Simulation summary

| compound | symmetry | case | method | remark | result |
|---|---|---|---|---|---|
| CuAu-I ordered InGaAs2 | P-4m2 | vacancy of Ga next to interstitial H, an ordered alloy, in its lowest form at each charge | r²SCAN | not checked against measurements | charge-state transition level (-/2-) referenced to the VBM 0.20 eV; pressure coefficient of ε(-1/-2) − EV -2 meV/GPa; d[EC − ε(-1/-2)]/dP 98 meV/GPa |
| clean TiN(100) | - | ordered monolayer of the amine C8H19N (R-NH2 → RNH2*, R = octyl), molecular coverage 4.48 nm⁻², 2 per periodic cell | optB88-vdW on rev-vdW-DF2 geometries | this kind of calculation missed its lab check; such changes were mostly too negative; noisy by about 0.05 eV | coating-induced work function change -1.57 eV |
| Ru(0001)-p(2×2)-O (θ = 1/4, hcp sites) | - | C atom (bonded to 3 H and S) of intact adsorbed MeSO3H, surface concentration Γ = 0.99 nm⁻² | r2SCAN on r2SCAN+rVV10 geometries | at best metastable, as a reacted form is lower | atoms-in-molecules (AIM) charge on C in the ground state -0.19 e; Bader charge on core-ionised C, counting the hole's positive charge -1.20 e; Bader electrons gained by the adsorbate upon core-hole creation (overestimates the charge transfer) 0.28 |
| coincidence interface of Ru(0001) with bcc Ta(110) | - | coincidence lattice with 6:5 surface cells, θ = 19.5°, ε(Ta) = 0.2%, -1.8% | r2SCAN+rVV10 | the same calculation in r2SCAN missed its lab check; an idealized interface | thermodynamic work of adhesion 5.92 J/m2 |